Computed values

At the r2SCAN shifted to the HSE06 gap level, MgSn(CO3)2 (R-3) shows a refractive index at long wavelengths of 1.88, an electronic permittivity of 3.55, a refractive index at 589 nm of 1.93, a birefringence at long wavelengths of 0.208, a birefringence at 589 nm of 0.229 and a Abbe number of 26.

According to r2SCAN, orthorhombic WCrCoIr (Pmmm, orthorhombic) has an absorption of a small sphere in water (400 to 700 nm) of 7.4 μm²/μm³ and an absorption of a small sphere in water (700 to 1350 nm) of 3.4 μm²/μm³.

At the r2SCAN level, orthorhombic Li₂SO₄ (Cmcm, orthorhombic) shows an electrons per atom (filled shells, S 3p) of 1.2, a band centre from the valence band top (filled shells, S 3p) of -6.31 eV, an electrons per atom (filled shells, O 2p) of 5.0 and a band centre from the valence band top (filled shells, O 2p) of -2.94 eV.

At the r2SCAN level, Au7In2Ge2 (C2/m) shows a quadrupole coupling size (Ge) of 38.4 MHz and a highest NQR line (Ge) of 6.37 MHz.

At the r2SCAN level, Ca3Ni2Si4 (C2/m) shows a mean Bader basin volume (Ca) of 14.0 Å³, a mean Bader basin volume (Ni) of 18.8 Å³ and a mean Bader basin volume (Si) of 22.7 Å³.

At the r2SCAN level, Mg14ZnBi (Amm2) shows an elastic constant (C11) of 75.1 GPa, an elastic constant (C12) of 23.7 GPa, an elastic constant (C13) of 27.5 GPa, an elastic constant (C22) of 67.2 GPa, an elastic constant (C23) of 30.6 GPa and an elastic constant (C33) of 66.0 GPa.

At the r2SCAN level, Mg4NbPd5 (P4/mmm) shows a colour CIELAB (L*) of 84, a colour CIELAB (a*) of 0.00, a colour CIELAB (b*) of 10 and a colour CIELAB (C*) of 10.

At the r2SCAN+U shifted to the HSE06 gap level, cubic K₃MoF₆ (Fm3̄m, cubic) shows an onset of direct absorption at 10 per μm of 7.95 eV, a direct absorption at 589 nm of 0.00 per μm and an efficiency of an ideal solar cell 0.5 μm thick by direct absorption of 0.0 %.